Q: What does r²SCAN+D3(BJ) give for Mo3S3Se2Te [P3m1]?
A: The unit-cell edge length a is 3.273 Å, the c-axis length is 19.25 Å, the calculated density is 6.227 g cm⁻³, the average nearest-neighbor distance ⟨d_NN⟩ is 2.482 Å, the minimum distance from S to its nearest neighbors is 2.406 Å and the longest S bond length in the first coordination shell is 2.427 Å.

Q: What does DFT (PBEsol) give for Ca2BN2H [No. 166]?
A: The stiffness matrix element C33 is 64.37 GPa, the stiffness matrix element C44 is 14.46 GPa, the Poisson's ratio ν_H in the Hill approximation is 0.338, the speed of sound (longitudinal, polycrystalline) is 5.834 km s⁻¹, the shear sound speed (polycrystalline) is 2.888 km s⁻¹ and the Debye temperature from elastic wave velocities is 389.5 K.

Task: estimate the optB88-vdW result for ordered In0.25Ga0.5Al0.25Sb [No. 111] ((001) in-plane biaxial strain of +1%) (remark: without LO-TO splitting).
Answer: highest phonon wavenumber at q = 0 (without LO–TO splitting) 285 1/cm

Q: What does PET-MAD-S 1.6 (machine-learned potential) give for CaGeF4 [No. 38]?
A: The lowest optical phonon frequency at Γ (imaginary shown as negative) is 103.2 1/cm.